- (110) tetragonal Zr3Te surface (I-4): r²SCAN work function 3.22 eV
- tetragonal Ti5Rh4Bi2 (I4/mmm): r²SCAN+rVV10 volume 17.9 Å³/atom